DFT results

Crystal & Space group & Case & Functional & Remark & Result & measured \\
\hline
PdPt2Cu & P4/mmm & - & HSE06 & doubtful & DOS within ~0.4 eV of EF 0.603 states/eV per atom; Pd₃Cu–Pt₃Cu mixing energy (Pm3̄m endmembers as reference) 7.464 meV atom⁻¹ & - \\
Cu₄AlGaS₆ & Cm, No. 8 & - & LDA & - & DOS within ~0.4 eV of EF 0.508 states/eV per atom & - \\
Hf₂SiPTe₂ & P4̄m2, No. 115 & - & rVV10 & - & DOS within ~0.4 eV of EF 0.241 states/eV per atom; highest phonon frequency at q = 0 for the cell used in the calculation 355.3 cm⁻¹ & - \\
VZr3Ti2N6 & P-3m1 & on the lattice of HfZr3Ti2N6 & r²SCAN & - & DOS within ~0.4 eV of EF 0.510 states/eV per atom & - \\
IrCrO₄ & Cmmm, No. 65 & - & PBEsol+SOC & - & DOS within ~0.4 eV of EF 0.374 states/eV per atom; largest local magnetic moment (spin contribution) 2.112 μ_B; maximum absolute local orbital moment 0.048 μ_B & - \\
ordered PtS₀.₇₅Se₁.₂₅ & P3m1, No. 156 & (0001) biaxial strain, ε∥ = +3%, ε⊥ = 0 & LDA & - & DOS within ~0.4 eV of EF 0.226 states/eV per atom & - \\
La3SnO & Pm-3m & - & HSE06 & - & DOS within ~0.4 eV of EF 0.757 states/eV per atom & - \\
BaYLiAg & I4/mmm, No. 139 & - & r2SCAN+SOC & - & DOS within ~0.4 eV of EF 0.917 states/eV per atom; BaYAg₂–BaYLi₂ mixing energy (P4/mmm endmembers as reference) -18.33 meV atom⁻¹ & - \\
Ca₂ZnCd₃Ga₂Al₂ & C2, No. 5 & - & r2SCAN+D3(BJ)-ATM & - & DOS within ~0.4 eV of EF 0.329 states/eV per atom & - \\
L10 PtMn & - & (110) biaxial strain, ε∥ = +2.25%, ε⊥ = 0 & GGA-PBEsol & - & DOS within ~0.4 eV of EF 0.598 states/eV per atom; highest phonon frequency at q = 0 for the cell used in the calculation 210.1 cm⁻¹; largest local magnetic moment (spin contribution) 3.633 μ_B; E(ε) − E(0) 18.11 meV atom⁻¹; half-trace of the in-plane stress tensor (compression negative) 8.849 GPa & unstrained PtMn (P4/mmm): ordered moment = 4.3 μB (for Mn, atomically ordered) \\
Zn₄OTe₃ & P4̄3m, No. 215 & - & r²SCAN & - & DOS within ~0.4 eV of EF 0.256 states/eV per atom & - \\
CaTi₂O₄ & Cmcm, No. 63 & - & LDA & - & DOS within ~0.4 eV of EF 0.433 states/eV per atom & - \\